With PBEsol on r2SCAN geometries, we obtain for V on Ta's site in amorphous Ru50Ta50 (mean over sites) (remark: the same calculation in r2SCAN missed its lab check; a learned potential made the glass; only 1 site gave a value; sites were chosen for an easy hop of the host's atom) an activation energy of the vacancy hop relative to Ta's own (barrier difference less binding) of -0.45 eV.
Calculations on oxygen vacancy containing a single hydrogen atom, amorphous InGaZnO4, 3 K/ps cooling (+1 charge state, H–Ga and H–Zn bond lengths 1.63 and 1.97 Å, shortest H···O distance 2.72 Å) with r2SCAN (remark: a learned potential made the glass; this method's wavenumbers just missed their lab check) yield a highest harmonic wavenumber of H of 1583 cm-1 and a Bader charge of H of -0.43 e.